Calculated properties

PBEsol+DMFT predicts that the (0001) surface of hexagonal CrPd3Cu3 intermetallic (P6_3/m, no. 176) (6.6 Å slab) (remark: not the ground state) has a largest local d moment surviving at long times in the paramagnet of 4.416 μB and a largest unscreened (instantaneous) d-shell local moment of 4.488 μB.